formula  case  method  remark  result
hydroxylated rutile SnO2 (110) surface (4.7 terminal OH/nm², 4.7 bridging OH/nm²) after Br substitution of 2.3 OH/nm²  reaction OH(surface) + HBr(g) → Br(surface) + H2O(g), 1.29 nm² supercell  HSE06//r²SCAN+rVV10  not checked against measurements; sensitive to the slab's thickness  mean reaction energy (from zero up to this coverage) -0.43 eV; mean reaction energy (from 0.8 per nm² up to this coverage) -0.41 eV
I-adsorbed Al(100) (θ = 9.4 I/nm², initially adsorbate-free surface)  reaction I(g) → I(surface), 1.27 nm² supercell  RPBE//r²SCAN+rVV10  r2SCAN+rVV10 missed its lab check; a rebuilt layer, which a real surface needn't reach  mean reaction energy (from zero up to this coverage) -1.94 eV
chlorine-modified α-quartz SiO2(0001), obtained from the bare siloxane-terminated surface by replacing 1.4 O/nm² with 2 Cl apiece  reaction O(surface) + 2 HCl(g) → 2 Cl(surface) + H2O(g), 1.44 nm² supercell  (RPA+rSE)@PBEsol//r²SCAN+rVV10  not checked against measurements; a rebuilt layer, which a real surface needn't reach  mean reaction energy (from zero up to this coverage) 0.27 eV
initially bare Ag(111), after adsorbing 13.9 S per nm²  reaction S(g) → S(surface), 0.86 nm² cell  r²SCAN+rVV10  this method missed its lab check; a rebuilt layer, which a real surface needn't reach  mean reaction energy (from zero up to this coverage) -3.53 eV